DFT results

Al[N(CH<sub>3</sub>)<sub>2</sub>]3 adsorbed on Ni<sub>2</sub>Al<sub>3</sub>(10-11) terminated by a layer of Al atoms; rev-vdW-DF2; shortest bond from adsorbate Al to surface Al 2.54 Å; nearest surface Al distance from adsorbate N 2.03 Å; longest intra-adsorbate Al-N bond length 2.02 Å; longest intra-adsorbate C-N bond length 1.49 Å